Within rev-vdW-DF2 with spin-orbit coupling, a 5-layer stack of MoS2 in AbA BcB CaC BcB CbC stacking (registry given bottom first, anions in caps) (remark: not checked against measurements) is found to have an energy of the conduction band bottom at 0.53 of the Γ-to-K line with the top-side vacuum level set to zero of -4.587 eV, a proportion of the conduction-band-edge state localised in layer 1 from the bottom of 17 %, a proportion of the conduction-band-edge state localised in layer 2 from the bottom of 26 %, a proportion of the conduction-band-edge state localised in layer 3 from the bottom of 22 %, a proportion of the conduction-band-edge state localised in layer 4 from the bottom of 26 % and a proportion of the conduction-band-edge state localised in layer 5 from the bottom of 10 %.

a 5-layer stack of BN in Ab Ca Ac Ca Ac stacking (registry given bottom first, anions in caps) was studied in r2SCAN+rVV10 (remark: not checked against measurements), where its E_CBM at M w.r.t. the vacuum above the top surface equals -1.219 eV, its proportion of the conduction-band-edge state localised in layer 1 from the bottom equals 6 %, its proportion of the conduction-band-edge state localised in layer 2 from the bottom equals 22 %, its proportion of the conduction-band-edge state localised in layer 3 from the bottom equals 37 %, its proportion of the conduction-band-edge state localised in layer 4 from the bottom equals 28 % and its proportion of the conduction-band-edge state localised in layer 5 from the bottom equals 7 %.

Within rev-vdW-DF2 with spin-orbit coupling, a 5-layer stack of WS2 in AbA BcB CaC AbA CaC stacking (sites lettered from the bottom, anions in capitals) (remark: not checked against measurements) is found to have an energy of the conduction band bottom at 0.53 of the Γ-to-K line with the top-side vacuum level set to zero of -4.423 eV, a proportion of the conduction-band-edge state localised in layer 1 from the bottom of 32 %, a proportion of the conduction-band-edge state localised in layer 2 from the bottom of 38 %, a proportion of the conduction-band-edge state localised in layer 3 from the bottom of 20 %, a proportion of the conduction-band-edge state localised in layer 4 from the bottom of 6 % and a proportion of the conduction-band-edge state localised in layer 5 from the bottom of 2 %.

Within r2SCAN+rVV10, 5-layer WSe₂ with AbA BcB AbA BcB AbA stacking (registry given bottom first, anions in caps) (remark: not checked against measurements) is found to have an energy of the conduction band bottom at 0.56 of the Γ-to-K line with the top-side vacuum level set to zero of -3.786 eV, a proportion of the conduction-band-edge state localised in layer 1 from the bottom of 9 %, a proportion of the conduction-band-edge state localised in layer 2 from the bottom of 22 %, a proportion of the conduction-band-edge state localised in layer 3 from the bottom of 37 %, a proportion of the conduction-band-edge state localised in layer 4 from the bottom of 22 % and a proportion of the conduction-band-edge state localised in layer 5 from the bottom of 9 %.

Within rev-vdW-DF2 with spin-orbit coupling, a 5-layer stack of InSe in AbbA BccB AbbA BccB AbbA stacking (registry given bottom first, anions in caps) (remark: not checked against measurements) is found to have a conduction band edge at Γ with respect to the vacuum level above the slab of -5.057 eV, a proportion of the conduction-band-edge state localised in layer 1 from the bottom of 18 %, a proportion of the conduction-band-edge state localised in layer 2 from the bottom of 22 %, a proportion of the conduction-band-edge state localised in layer 3 from the bottom of 22 %, a proportion of the conduction-band-edge state localised in layer 4 from the bottom of 22 % and a proportion of the conduction-band-edge state localised in layer 5 from the bottom of 18 %.

a 5-layer stack of H-MoTe2 in AbA CaC AbA CaC AbA stacking (registry given bottom first, anions in caps) was studied in HSE06 on r2SCAN+rVV10 geometries (remark: not checked against measurements), where its energy of the conduction band bottom at 0.60 of the Γ-to-K line with the top-side vacuum level set to zero equals -3.828 eV, its proportion of the conduction-band-edge state localised in layer 1 from the bottom equals 8 %, its proportion of the conduction-band-edge state localised in layer 2 from the bottom equals 28 %, its proportion of the conduction-band-edge state localised in layer 3 from the bottom equals 28 %, its proportion of the conduction-band-edge state localised in layer 4 from the bottom equals 28 % and its proportion of the conduction-band-edge state localised in layer 5 from the bottom equals 8 %.